DFT results

r²SCAN run on Ni2ZnGa2 in P4/mbm finished: average net Bader charge per Ni atom = -0.43 e, average net Bader charge per Zn atom = 0.26 e, average net Bader charge per Ga atom = 0.30 e
r²SCAN run on Ti5PdPt2 in P-4m2 finished: average net Bader charge per Ti atom = 1.13 e, average net Bader charge per Pd atom = -1.10 e, average net Bader charge per Pt atom = -2.27 e
r2SCAN+rVV10 run on Na2LiI3 in Immm finished: average net Bader charge per Na atom = 0.86 e, average net Bader charge per Li atom = 0.92 e, average net Bader charge per I atom = -0.88 e
r²SCAN run on Zr4C3As in P6_3/mmc finished: average net Bader charge per Zr atom = 1.91 e, average net Bader charge per C atom = -2.08 e, average net Bader charge per As atom = -1.38 e
r²SCAN run on La2ScNiRh2Sn3 in Amm2 finished: average net Bader charge per La atom = 1.37 e, average net Bader charge per Sc atom = 1.59 e, average net Bader charge per Ni atom = -0.72 e, average net Bader charge per Rh atom = -1.36 e, average net Bader charge per Sn atom = -0.30 e
r²SCAN run on AgAu2Zn3 in Cmmm finished: average net Bader charge per Ag atom = -0.18 e, average net Bader charge per Au atom = -0.69 e, average net Bader charge per Zn atom = 0.52 e
r²SCAN run on Y6CS5 in C2/m finished: average net Bader charge per Y atom = 1.76 e, average net Bader charge per C atom = -2.45 e, average net Bader charge per S atom = -1.63 e
r2SCAN+rVV10 run on InSbF4 in P2_1/c finished: average net Bader charge per In atom = 0.93 e, average net Bader charge per Sb atom = 2.22 e, average net Bader charge per F atom = -0.79 e
r²SCAN run on SrTiGeO5 in P2_1/c finished: average net Bader charge per Sr atom = 1.66 e, average net Bader charge per Ti atom = 2.38 e, average net Bader charge per Ge atom = 2.45 e, average net Bader charge per O atom = -1.30 e
r²SCAN run on Ac(CN2)F in P2_1/m finished: average net Bader charge per Ac atom = 2.38 e, average net Bader charge per C atom = 1.74 e, average net Bader charge per N atom = -1.64 e, average net Bader charge per F atom = -0.84 e
r2SCAN+rVV10 run on LaMgInSe3 in Cmcm finished: average net Bader charge per La atom = 1.84 e, average net Bader charge per Mg atom = 1.63 e, average net Bader charge per In atom = 0.64 e, average net Bader charge per Se atom = -1.37 e
r²SCAN run on Sr2CuUS5 in Cmc2_1 finished: average net Bader charge per Sr atom = 1.55 e, average net Bader charge per Cu atom = 0.50 e, average net Bader charge per U atom = 2.13 e, average net Bader charge per S atom = -1.15 e
r²SCAN run on BaPdPtGa5 in Imm2 finished: average net Bader charge per Ba atom = 1.26 e, average net Bader charge per Pd atom = -0.98 e, average net Bader charge per Pt atom = -1.41 e, average net Bader charge per Ga atom = 0.23 e
r²SCAN run on YZn3As3 in P63/mmc finished: average net Bader charge per Y atom = 1.83 e, average net Bader charge per Zn atom = 0.60 e, average net Bader charge per As atom = -1.21 e
r2SCAN+rVV10 run on Tl3YI6 in C2 finished: average net Bader charge per Tl atom = 0.59 e, average net Bader charge per Y atom = 1.97 e, average net Bader charge per I atom = -0.63 e
r2SCAN+U run on AgMnO3 in Im-3 finished: average net Bader charge per Ag atom = 1.12 e, average net Bader charge per Mn atom = 1.95 e, average net Bader charge per O atom = -1.02 e